DFT results

At the DFT-PBEsol level, rhombohedral TaCuO₃ (R-3c, rhombohedral) shows a shear modulus (VRH average) of 56.45 GPa, a Young's modulus (Voigt–Reuss–Hill average) of 156.9 GPa, a max. Γ phonon freq. (computed cell) of 831.7 cm-1, a Poisson's ratio (Hill) of 0.390, a longitudinal wave velocity of the polycrystalline aggregate of 5.944 km s⁻¹ and a v_t (polycrystal) of 2.523 km s⁻¹.